First-principles data

the splitting of surface-bound PH into adsorbed hydrogen and phosphorus atoms on Rh(211) was studied in harmonic transition-state theory on rev-vdW-DF2 (remark: this method missed its lab check on barriers), where its log10 of the forward rate constant in s⁻¹ (200 °C) equals 11.8, its log10 of the forward rate constant in s⁻¹ (300 °C) equals 12.0, its log10 of the forward rate constant in s⁻¹ (400 °C) equals 12.2 and its log10 of the backward rate constant in s⁻¹ (300 °C, per site at unit coverages) equals 6.6.
Within rev-vdW-DF2, SiCl₂SiCl₃/t-MoSi₂(112) (Si-terminated) (remark: this method missed its lab check) is found to have a formation energy (against HCl(g), SiH4(g) and H2(g)) of -5.35 eV.
Within GGA-PBEsol, Pca2₁ HfO₂ (clamped to the polar phase's (111) plane at +1% biaxial strain, in its own lowest orientation) (remark: not checked against measurements) is found to have an energy relative to the polar Pca21 film of 0.0 meV per formula unit.
Rh on Si's site in beta-Si3N4 (P63/m) (charge +1) was studied in r²SCAN, where its Bader charge of N (one atom 1.8 Å from the defect's centre) equals -1.61 e, its Bader charge of N (mean over 3 atoms 1.9 Å from the defect's centre) equals -1.78 e, its Bader charge of N (one atom 2.7 Å from the defect's centre) equals -2.25 e, its Bader charge of Si (one atom 2.9 Å from the defect's centre) equals 3.08 e, its Bader charge of Si (mean over 2 atoms 3.0 Å from the defect's centre) equals 3.09 e and its Bader charge of Si (mean over 3 atoms 3.1 Å from the defect's centre) equals 3.09 e.
Within r2SCAN+rVV10, wurtzite ZnO with Ca on 25% of the cation sites ((0001) film at 0% biaxial strain, one quasi-random Zn36Ca12O48 cell, single domain) is found to have a clamped-ion piezoelectric constant e33 of -0.54 C/m², an internal-strain part of the piezoelectric constant e33 of 2.37 C/m² and a clamped-ion elastic constant C33 of 250 GPa.
gaseous IrH(PF3) (name: hydrido(trifluorophosphine)iridium) was studied in ωB97M-V//ωB97X-D3(BJ), where its Ir 5d share of the orbital emptied by vertical ionization equals 76 %, its Ir 6s share of the orbital emptied by vertical ionization equals 20 % and its root-mean-square radius of the orbital emptied by vertical ionization equals 1.3 Å.
A La substitutional on Ca (LaCa) in fluorite calcium fluoride was studied in r2SCAN with HSE06 band edges (remark: the carriers may be the host's own; a further charge may be stable; this method missed its lab check), where its highest stable charge equals 1 e.
Within LAK, CaAu2 (Imma) (r2SCAN structure, axes a < b < c) is found to have a ballistic conductance per area (across the (001) plane) of 0.477 ×10¹⁵ S/m², a ballistic conductance per area (across the (100) plane) of 0.508 ×10¹⁵ S/m², a ballistic conductance per area (across the (010) plane) of 0.354 ×10¹⁵ S/m², a ballistic conductance per area (across the (110) plane) of 0.497 ×10¹⁵ S/m², a ballistic conductance per area (across the (101) plane) of 0.505 ×10¹⁵ S/m² and a ballistic conductance per area (across the (011) plane) of 0.421 ×10¹⁵ S/m².
aqueous-phase [PbCl(H₂O)₃]+ (distorted seesaw, singlet) was studied in B3LYP-D4/C-PCM with no outer waters, where its O-H bond length of the most positive H equals 0.972 Å, its zero-point energy equals 187.9 kJ/mol and its coordination number of Pb equals 4.
Within rev-vdW-DF2 on r2SCAN+rVV10 geometries, single Rh atom on free-standing monolayer 1H-MoS₂ with a single Mo vacancy (remark: not checked against measurements; assumes that the spin changes freely; leaving the opening costs more) is found to have a barrier to pass through the sheet from its deepest site of 3.54 eV.
Within PBE0-D3(BJ)//ωB97X-D3(BJ), the gas-phase ion-pair formation e⁻ + BBr3(OMe2) → BBr3⁻ + Me2O⁺ + e⁻ (remark: not checked against measurements) is found to have a thermochemical threshold energy at 0 K of 9.16 eV.
Within transition-state theory on optB88-vdW//r2SCAN+rVV10, the reaction [C4H7O]* + Mo(NtBu)2(NMe2)2 → NMe2* + [C4H7O]Mo(NtBu)2(NMe2)* (Mo(NtBu)2(NMe2)2 = bis(tert-butylimido)bis(dimethylamido)molybdenum) at a full inhibitor layer of butanal (bound by butanal → C4H7O* + ½ H2; 5.9 per nm²) on bare Mo(110) surface (1.54 nm² cell, gas at 10 Pa) (remark: not checked against measurements; a structure isn't fully relaxed; from a constrained structure, not a true saddle; the final products' energy is unknown; with estimated vibrations) is found to have a log10 of the net rate per site in s⁻¹, ignoring competing reactions (150 °C) of -65.0, a log10 of the net rate per site in s⁻¹, ignoring competing reactions (250 °C) of -53.8 and a log10 of the net rate per site in s⁻¹, ignoring competing reactions (350 °C) of -46.2.
Within PBEsol ΔSCF on r2SCAN+rVV10 geometries, a C atom (in C12H33HfN4; bonded to 2 H, N and C; C-N 1.46 Å, C-C 1.53 Å; one of 3 alike) of reacted Hf(NEtMe)4 (turned into C12H33HfN4 (with H from the slab, on O)) on amorphous Al₂O₃ with 7.2 OH groups/nm² (coverage 0.45 per nm²) (remark: its lab check passed, but had no case like this; one small patch, and a learned potential made the glass; the surface is metastable, as it has a lower form; other products may be lower) is found to have a core-level C 1s binding energy (from the vacuum level of the adsorbate-free surface, calibrated to one measured line) of 290.77 eV.
The reaction O-H* + HfCp(NMe2)3 → O-Hf(C5H5)(NMe2)2* + HNMe2 (HfCp(NMe2)3 = (cyclopentadienyl)tris(dimethylamido)hafnium) at a full inhibitor layer of HCOOH (bound by HCOOH + OH* → CHO2* + H2O; 4.1 per nm²), less one molecule per cell, on amorphous SiO2 with 4.1 OH per nm² (1.45 nm² cell) was studied in ωB97M-V//r2SCAN+rVV10 (remark: not checked against measurements; from a constrained structure, not a true saddle; one patch of a glass that a learned potential made; other bonds change too; the slab has a lower form), where its transition-state energy (relative to the separated reactants) equals -1.87 eV and its shift of the transition-state energy by the inhibitor (inhibited less uninhibited surface, each at its best site) equals -0.16 eV.
Within ωB97M-V/C-PCM//B3LYP-D4, Ge-Ge bond cleavage by F⁻ in the germanium cluster model GeH₂(OH)-GeH₃ in water (3 further explicit waters, etchant at 1 mol/L, associative path) (remark: this method missed its lab check; no saddle was found, so a constrained structure stands in for it; in ωB97M-V/SMD it lies below a neighboring minimum, so is no barrier from that side) is found to have a Gibbs energy of the third transition state relative to the separated reactants (Ge-O forms, 25 °C) of 101.0 kJ/mol.
Within ωB97M-V without VV10//ωB97X-D3(BJ), gaseous SiH3(iBu) (name: isobutylsilane) is found to have a dipole moment of 0.90 D.
the B-decorated (101̄1)[12̄10] symmetric tilt grain boundary in hcp Ru (1.52 solute atoms per nm²) was studied in r²SCAN (remark: this method missed its lab check), where its segregation energy from its most stable site in bulk Ru (negative if bound) (most stable site) equals -0.52 eV.
InEt3 adsorbed on bare amorphous InGaZnO4 (coverage 0.86 per nm², intact) was studied in HSE06-D3//r2SCAN+rVV10 (remark: not checked against measurements; one small patch, and a learned potential made the glass; at best metastable, as a reacted form is lower in r2SCAN+rVV10), where its adsorption energy (negative if bound) equals -2.06 eV.
One Ar atom in amorphous SiBCN with 8% H (modelled as Si28B24N54C8H10) (at one cell's bottleneck, in a ring of 3 Si, 4 B, 1 C and 6 N atoms, centred 1.37 Å from the nearest atom of the undisturbed glass, closest contact Ar to H 2.17 Å) was studied in transition-state theory on r2SCAN+rVV10 (remark: not checked against measurements; the glass is a bond-switching model; may hold only below about 10^5 Pa; uncertain by an order of magnitude or more; a real film may be far more permeable), where its log10 of the permeability in mol/(m s Pa) (that cell's, dilute gas, 25 °C) equals -55.2.
Within r²SCAN, a Ga atom (bonded to 4 O; 3.05 Å from the defect) at an O vacancy (charge 0; the missing O was bonded to 1 Ga and 3 Zn; nearest metals Zn at 1.4 Å, Ga at 1.6 Å, Zn at 2.0 Å, Zn at 2.0 Å and Ga at 3.1 Å) in amorphous In-Ga-Zn oxide (In:Ga:Zn = 1:3:2) (remark: not checked against measurements; a learned potential made the glass; with the core hole its sign may differ) is found to have an initial-state Ga 1s binding-energy shift (relative to its element's mean in the defect-free film) of 0.10 eV and an initial-state Ga 1s binding-energy shift (relative to the same atom without the defect) of 0.23 eV.
the gas-phase ligand-exchange reaction Al(C₂H₅)₃ + AlH₃ → AlH(C₂H₅)₂ + AlH₂(C₂H₅) was studied in ωB97M-V//ωB97X-D3(BJ) (remark: not checked against measurements), where its reaction enthalpy at 298 K equals 0.2 kJ/mol, its Gibbs energy of reaction at 100 °C and 1 bar equals -13.0 kJ/mol, its Gibbs energy of reaction at 200 °C and 1 bar equals -17.1 kJ/mol, its Gibbs energy of reaction at 300 °C and 1 bar equals -21.2 kJ/mol and its Gibbs energy of reaction at 400 °C and 1 bar equals -25.4 kJ/mol.
Within ωB97M-V/C-PCM//B3LYP-D4 with no outer waters, the aqueous equilibrium [La(H2O)9]³⁺ + SO4²⁻ ⇌ [La(SO4)(H2O)7]⁺ + 2 H2O (ligand, in any protonation state: sulfate) (remark: the same calculation in ωB97M-V/SMD missed its lab check) is found to have a log10 of the binding constant at 25 °C of 19.4.
the gas-phase dissociative ionization e⁻ + ZrCl(OH)2 → Zr(OH)2 + Cl⁺ + 2 e⁻ was studied in B2GP-PLYP-D3(BJ)//ωB97X-D3(BJ) (remark: not checked against measurements; a ground state's spin is unsure), where its thermochemical threshold energy at 0 K equals 18.38 eV.
Within HISS, one extra H2O molecule (intact or dissociated into two OH groups) in amorphous In-Ga-Zn-O (In:Ga:Zn = 10:1:1) (at a site beside a void where it rests at charge 0 as two hydroxyls, with O bonded to In at 2.12 Å, In at 2.29 Å, In at 2.30 Å, and O bonded to In at 2.09 Å, In at 2.14 Å) (remark: a learned potential made the glass; not checked against measurements, and a related check on crystals missed; one site in one model) is found to have an energy as two hydroxyls less that as the whole molecule of -0.31 eV.
the gas-phase ion-pair formation e⁻ + VCp2 → VCp⁺ + Cp⁻ + e⁻ was studied in r2SCAN-D4//ωB97X-D3(BJ) (remark: not checked against measurements), where its thermochemical threshold energy at 0 K equals 8.97 eV.
Within harmonic transition-state theory on r2SCAN+rVV10//rev-vdW-DF2, the reaction TiCpCl2* + AlH(CH3)2Cl* → TiHCpCl2* + Al(CH3)2Cl* on Al-terminated Al3Ti(110) (remark: the same calculation in rev-vdW-DF2 missed its lab check on barriers; an adsorbate has partly split; may include the slab's own magnetism; a much lower path may exist) is found to have a log10 of the backward rate constant in s⁻¹ (300 °C, per site at unit coverages) of 1.0.
Within r²SCAN, a Zn atom (bonded to 4 O; to 5 O without the defect; 2.64 Å from the defect) at an O vacancy holding one H (charge +1; as H on metal; the missing O was bonded to 1 In and 3 Zn; nearest metals Zn at 1.9 Å, In at 1.9 Å, Zn at 2.1 Å, Zn at 2.6 Å and Zn at 3.3 Å) in amorphous In-Zn mixed oxide with a molar In-to-Zn ratio of 1:1 (remark: not checked against measurements; a learned potential made the glass; without the cell's charged background, about 0.2 eV higher per unit of positive charge; with the core hole its sign may differ) is found to have an initial-state Zn 1s binding-energy shift (relative to its element's mean in the defect-free film) of 0.47 eV and an initial-state Zn 1s binding-energy shift (relative to the same atom without the defect) of 0.25 eV.
Interstitial Zr in diamond cubic Si (Fd-3m) (net spin 3 μB at charge +1 and 2 μB at charge 0) was studied in HSE (remark: the spin is unsure; such barriers missed their lab check, and real ones can be far lower), where its Marcus capture barrier (electron capture at charge +1) equals 0.20 eV and its classical capture barrier from the configuration-coordinate curves (hole capture at charge 0) equals 2.31 eV.
Within r2SCAN+rVV10, a CoAl(110)/Pca2_1-Hf₀.₅Zr₀.₅O₂(001)/CoAl(110) heterostructure under short-circuit boundary conditions (8 cation planes thick, ordered alloy, CsCl-type CoAl strained to fit the film, abrupt single-domain model, polarization counted from cubic fluorite, at the interface that the polarization points away from) (remark: not checked against measurements; the electrode is strained by up to 6.9%) is found to have a distance from the film's outermost cations to the electrode's first plane of 2.83 Å, a buckling of the electrode's first plane of 0.84 Å, a Bader charge of the nearer half of the electrode of 4.83 e/nm², a mean Bader charge of the film's outermost O of -1.46 e and a greatest height of the film's O beyond its outermost cations of 1.43 Å.
Within r2SCAN+rVV10 on rescaled r2SCAN geometries, P at an interstitial site (Pᵢ) in scandium trialuminide (Pm3̄m) (most stable site, P next to 5 Al and 4 Sc, host Al displaced off the lattice sites, P taken from PH3 with release of H2) (remark: not checked against measurements) is found to have a solution energy (without zero-point energy) of 1.74 eV and a solution energy (with zero-point energy from r2SCAN) of 1.55 eV.
An H atom (of a hydroxyl; nearest O at 0.976 and 2.06 Å; its O has Ga at 1.97 Å (which has 5 O), Ga at 2.03 Å (5 O)) at interstitial H (charge +1; as a hydroxyl; nearest metals Ga at 2.5 Å, Ga at 2.5 Å, Ga at 2.7 Å, Ga at 2.7 Å and Ga at 2.8 Å) in amorphous phase of In-Ga-Zn-O with 1:4:1 cation stoichiometry was studied in r²SCAN (remark: such values missed their lab check, which had only other elements; a learned potential made the glass), where its quadrupole coupling C_Q of ²H equals 0.264 MHz and its field-gradient asymmetry η equals 0.03.
Within B2GP-PLYP-D3(BJ)//ωB97X-D3(BJ), the reaction CdBr₂(g) + e⁻ → CdBr⁺(g) + Br(g) + 2e⁻ (remark: not checked against measurements) is found to have a thermochemical threshold energy at 0 K of 11.81 eV.